PBE+D3(BJ) predicts that a two-dimensional structure of gallium(II) selenide (bilayer, 0° twist, Se at the hollow site) has an ionisation energy of 5.46 eV.

r2SCAN+D3(BJ) predicts that a two-dimensional structure of InGaS2 (parallel-stacked bilayer with S directly above non-interfacial S) (remark: doubtful) has an ionisation energy of 5.89 eV.

LDA predicts that a two-dimensional structure of Y2Te2Se (bilayer, 0° twist, Te atop Y) has an ionisation energy of 5.86 eV.

r²SCAN predicts that a sheet of ZrS2 (two layers, turned 180°, S over a deeper S) has an ionisation energy of 6.67 eV.

PBE+D3(BJ) gives a sheet of SnS2 (two layers, turned 180°, S over S) an ionisation energy of 6.74 eV.

HSE gives a sheet of ZrSSe (two layers, turned 180°, Se over Zr) (remark: doubtful) an ionisation energy of 6.18 eV.

PBE+D3(BJ) gives a two-dimensional structure of PtSSe (bilayer, one layer rotated by 180°, Se directly above Se) (remark: doubtful) an ionisation energy of 5.85 eV.

r2SCAN+D3(BJ) predicts that a two-dimensional structure of BiSbSe2Te (180°-twisted bilayer, Se-on-Te stacking) (remark: doubtful) has an ionisation energy of 5.45 eV.

PBE+D3(BJ) gives a two-dimensional structure of InGaSeTe (180°-twisted bilayer, Se-on-Te stacking) (remark: doubtful) an ionisation energy of 4.62 eV.

LDA gives a two-dimensional structure of MoSeTe (remark: doubtful) an ionisation energy of 4.99 eV.

HSEsol predicts that a two-dimensional structure of InGaSe2 (remark: doubtful) has an ionisation energy of 6.63 eV.

LAK predicts that a sheet of MoS2 has an ionisation energy of 6.17 eV.

r2SCAN+rVV10 predicts that a two-dimensional structure of boron phosphide has an ionisation energy of 5.26 eV.

PBE+D3(BJ) gives a two-dimensional structure of MoSTe (180°-twisted bilayer, S-on-Mo stacking) (remark: doubtful) an ionisation energy of 3.33 eV.

PBE+D3(BJ) predicts that a two-dimensional structure of CdSc2Se4 has an ionisation energy of 5.43 eV.

PBE+D3(BJ) predicts that a sheet of WS2 (two layers, turned 180°, S over W) has an ionisation energy of 5.25 eV.